Simulation summary

Q: What does r2SCAN+rVV10 give for BSi2As (No. 122) (remark: doubtful: the gap is so narrow that the bands may be inverted)?
A: The directionally averaged hole effective mass (harmonic mean) is 0.255 m_e.

Task: estimate the GGA-PBEsol result for RhRuAl2 (No. 225).
Answer: calculated E_g 0.00 eV

Q: What does HSE give for InGa3P3As (No. 38)?
A: The lowest optical phonon frequency at Γ (imaginary shown as negative) is 63.03 cm⁻¹.

Q: What does PET-OMat-S (machine-learned potential) give for Li2GeN2 (I4/mmm) (remark: without LO-TO splitting)?
A: The highest-frequency Γ mode without LO–TO splitting is 919 cm⁻¹.

Q: What does HSE06+D3(BJ) give for HfZr2Se3Te3 (No. 156) (at 1.5 GPa)?
A: The calculated E_g is 0.00 eV.

Q: What does SG4 give for Al2GeS (No. 122) (-1% biaxial strain in the (110) plane)?
A: The average volume per atom is 21.3 A^3/atom.

Q: What does HSE12s give for CaDyIr2Al (No. 5)?
A: The average volume per atom is 20.1 A^3/atom.

Task: estimate the rVV10 result for SeO2 (selenium dioxide) (No. 135) (-2% biaxial strain in the (001) plane).
Answer: calculated minimum direct energy gap 3.417 eV

Q: What does r²SCAN give for ZnHgSnGeP4 (No. 82)?
A: The average volume per atom is 22.5 A^3/atom.

Q: What does rVV10 give for NbMo3S4Se2Te2 (No. 156)?
A: The elastic modulus C33 is 58.90 GPa, the elastic modulus C44 is 12.63 GPa and the Poisson's ratio (Hill) is 0.276.

Q: What does GGA-PBEsol give for La2AlInO6 (No. 14)?
A: The formation enthalpy is -2.95 eV per atom.

Q: What does HSE give for CoNi3Ga4Ge4 (I-42m)?
A: The average volume per atom is 14.3 A^3/atom.

Task: estimate the r²SCAN result for TaNb2Sb3 (No. 44) (at 1.5 GPa) (remark: without LO-TO splitting).
Answer: highest-frequency Γ mode without LO–TO splitting 239 cm⁻¹

Q: What does HISS+SOC give for TaNbVN3 (No. 143)?
A: The calculated E_g is 0.00 eV.

Task: estimate the GGA-PBEsol result for L10 AuCu (No. 123).
Answer: density of states within about 0.2 eV of the Fermi energy 0.289 states/eV per atom and average band velocity magnitude at E_F 9.343 10⁵ m/s

Q: What does PET-OMat-S (machine-learned potential) give for Ta2NbCN2 (No. 6) (remark: without LO-TO splitting)?
A: The highest-frequency Γ mode without LO–TO splitting is 708 cm⁻¹.